Simulation summary

[PBE0] cubic MnZrF6 in Fm-3m, +1% biaxial strain in the (001) plane: frequency of the lowest Γ-point optical mode (negative values denote imaginary frequencies) = 44.68 cm-1
[optPBE-vdW] Cr3 Ru1 in Immm, #71: V/N = 12 A^3/atom
[DFT-HSE06] Ba2 O6 Sc1 V1 in Fm-3m, #225: theoretical bandgap energy = 2.8 eV
[DFT-r2SCAN] Be1 Cd2 Hg2 Se5 in I-4m2, #119: V/N = 26 A^3/atom
[r2SCAN+D3(BJ)] Hf2 Se6 Ti1 in R-3, #148, ε_biax = -3% in the (0001) plane (remark: without LO-TO splitting): highest-frequency Γ mode without LO–TO splitting = 271 cm-1
[HISS+SOC] Au1 Ca1 Ge2 Ni1 in I-4m2, #119: theoretical bandgap energy = 0.0 eV
[HISS] As1 In3 P2 in Imm2, #44: theoretical minimum direct band gap = 1.343 eV
[DFT-r2SCAN] ZnMgPtSb in F-43m: density of states within about 0.2 eV of the Fermi energy = 0.448 states/eV per atom, Fermi-surface average of v_F = 7.799 10⁵ m/s
[LAK] Al4 Cd1 Sb4 Te1 in R3m, #160 (remark: doubtful): electron effective mass m* = 0.19 m_e
[rVV10] BrCl (bromine chloride) in Cmcm, #63 (remark: doubtful: it relaxed to a cell whose proportions differ from the given one's by over 8%): V/N = 28 A^3/atom
[PET-OMat-S (machine-learned potential)] ordered BeSe0.4Te0.6 in I-4m2, #119: V/N = 21 A^3/atom
[DFT-r2SCAN] sinoite (disilicon dinitride oxide), ε_biax = -4.5% in the (010) plane: strain energy = 51.56 meV/atom, average in-plane stress (σ_xx + σ_yy)/2 (tensile > 0) = -15.67 GPa